Simulation summary

compound, space group, theory, calculated difference between the minimum direct gap and the fundamental gap with the optimally tuned hybrid functional [eV]
Sr3SiO, Pnma, "an optimally tuned hybrid (PBE-based, with a spin-orbit correction)", 0.00
monoclinic Ca1 Hf1 Se6 Y2, "C2/m, no. 12", "an optimally tuned hybrid (PBE-based, with a spin-orbit correction)", 0.63
rhombohedral Al4 Mg1 O8 Zn1, "R3m, no. 160", "an optimally tuned hybrid (PBE-based, with a spin-orbit correction)", 0.00
orthorhombic Cu2 Pa1 Rb1 S4, "Ama2, no. 40", "an optimally tuned hybrid (PBE-based, with a spin-orbit correction)", 0.00
orthorhombic Ba4 O1 Sb2, "Pcca, no. 54", "an optimally tuned hybrid (PBE-based, with a spin-orbit correction)", 0.00
Pb2(PO4)I, P21/c, "an optimally tuned hybrid (PBE-based, with a spin-orbit correction)", 0.02
chalcopyrite silver aluminum telluride, -, "an optimally tuned hybrid (PBE-based, with a spin-orbit correction)", 0.00
Ruddlesden-Popper strontium orthotitanate, "I4/mmm, no. 139", "an optimally tuned hybrid (PBE-based, with a spin-orbit correction)", 0.16
monoclinic Mg3 O4 Zn1, "C2/m, no. 12", "an optimally tuned hybrid (PBE-based, with a spin-orbit correction)", 0.00
trigonal Ag1 In2 O4 Rb1, "P-3m1, no. 164", "an optimally tuned hybrid (PBE-based, with a spin-orbit correction)", 0.88
orthorhombic Cd1 Mg2 S5 Zn2, "Pmm2, no. 25", "an optimally tuned hybrid (PBE-based, with a spin-orbit correction)", 0.00
In2Ge2O7, P21/c, "an optimally tuned hybrid (PBE-based, with a spin-orbit correction)", 0.04